Calculated properties

Sr2PtGaGe2 in Fmmm was studied in r2SCAN+rVV10, where its crystallographic density Dx equals 6.67 g/cm^3, its E_hull (compound itself excluded from the hull) equals 23 meV/atom, its cohesive energy Ec equals 4.32 eV/atom and its density of states at the Fermi level equals 0.45 per eV per atom.
LaYCF in P-3m1, no. 164 was studied in r2SCAN, where its crystallographic density Dx equals 5.74 g/cm^3, its E_hull (compound itself excluded from the hull) equals 39 meV/atom, its cohesive energy Ec equals 5.87 eV/atom and its density of states at the Fermi level equals 0.39 per eV per atom.
Within r2SCAN+rVV10, KNaSe3 in Cmc21, no. 36 is found to have a crystallographic density Dx of 3.67 g/cm^3, an E_hull (compound itself excluded from the hull) of 17 meV/atom and a cohesive energy Ec of 2.89 eV/atom.
Within r2SCAN, LaNiIn3Sn in Cmcm, no. 63 is found to have a crystallographic density Dx of 7.88 g/cm^3, a cohesive energy Ec of 3.65 eV/atom and a density of states at the Fermi level of 0.40 per eV per atom.
CuCoMn2O6 in P1, no. 1 was studied in r2SCAN+U, where its crystallographic density Dx equals 5.64 g/cm^3.
Within r2SCAN+rVV10, LiClF2 in C2 is found to have a crystallographic density Dx of 2.38 g/cm^3 and a cohesive energy Ec of 2.96 eV/atom.
MoTeO6 in R-3, no. 148 was studied in r2SCAN+rVV10, where its crystallographic density Dx equals 5.64 g/cm^3 and its cohesive energy Ec equals 4.70 eV/atom.
WI4F2 in I4/mmm, no. 139 (no spin) was studied in rev-vdW-DF2, where its crystallographic density Dx equals 5.20 g/cm^3 and its density of states at the Fermi level equals 0.319 per eV per atom.
Within vdW-DF-cx, CaGe3HCl5 in P3m1 is found to have a crystallographic density Dx of 2.84 g/cm^3 and an E_hull (compound itself excluded from the hull) of 60 meV/atom.
PtTe in R-3m, no. 166 was studied in r2SCAN+rVV10, where its crystallographic density Dx equals 11.26 g/cm^3, its E_hull (compound itself excluded from the hull) equals 154 meV/atom, its cohesive energy Ec equals 4.53 eV/atom and its density of states at the Fermi level equals 0.49 per eV per atom.
PbGe2O5 in C2/c, no. 15 was studied in r2SCAN, where its crystallographic density Dx equals 7.28 g/cm^3, its E_hull (compound itself excluded from the hull) equals 58 meV/atom and its cohesive energy Ec equals 4.75 eV/atom.
Within r2SCAN+rVV10, Cs2Se3 in Cmc21, no. 36 is found to have a crystallographic density Dx of 4.51 g/cm^3, an E_hull (compound itself excluded from the hull) of -35 meV/atom and a cohesive energy Ec of 2.95 eV/atom.
SrInAl in Pnma, no. 62 was studied in r2SCAN, where its crystallographic density Dx equals 4.64 g/cm^3, its E_hull (compound itself excluded from the hull) equals 18 meV/atom, its cohesive energy Ec equals 3.04 eV/atom and its density of states at the Fermi level equals 0.21 per eV per atom.
Ca2BN2(N3) in R-3m, no. 166 was studied in r2SCAN, where its crystallographic density Dx equals 2.17 g/cm^3, its E_hull (compound itself excluded from the hull) equals 35 meV/atom and its cohesive energy Ec equals 5.14 eV/atom.
La2Cu2Cl in P-6m2, no. 187 was studied in r2SCAN, where its crystallographic density Dx equals 5.84 g/cm^3, its E_hull (compound itself excluded from the hull) equals 10 meV/atom and its density of states at the Fermi level equals 0.68 per eV per atom.
Na2ZnBr4 in Pnma, no. 62 was studied in r2SCAN+rVV10, where its crystallographic density Dx equals 3.57 g/cm^3, its E_hull (compound itself excluded from the hull) equals -2 meV/atom and its cohesive energy Ec equals 2.87 eV/atom.